formula, space group, system, method, cell volume per atom [Å³/atom]
Pb2Zn2S3Te, R3m, -, SOGGA, 26
TaV, "Cmmm, no. 65", -, r2SCAN+D3(BJ)-ATM, 16
SnHf2, "Cmmm, no. 65", +1% biaxial strain in the (100) plane, PET-OMat-S (machine-learned potential), 22
dihafnium sulfide, "P6_3/mmc, no. 194", -, PET-OMAD-S (machine-learned potential), 19
BiLuO4, "P2/c, no. 13", -, r2SCAN, 13
Sn2HgMgP4, "I-4, no. 82", +1.6% uniaxial strain along [001], r2SCAN, 25
Al2MoTi, "Imm2, no. 44", -, MACE-MPA-0 (machine-learned potential), 16
ZnHgCd2Te2SeS, "Pmm2, no. 25", -, r2SCAN, 29
PtTa3, "Pm-3n, no. 223", -, HSE06, 17
InMgBr2Cl, "P4/mmm, no. 123", +2% uniaxial strain along [110], HSE06, 28
Y4P3Sb, Cmmm, -, r2SCAN, 25
In5P2As3, "I-4m2, no. 119", -, MACE-MPA-0 (machine-learned potential), 28
V5Si, "Cmmm, no. 65", -, PET-OMat-S (machine-learned potential), 13
Ag3Au2Sn, C2, -, PBEsol, 18
In4KI5, "I4/m, no. 87", -, LDA, 38
HfTiGeSi3, C2, -, HSE06, 15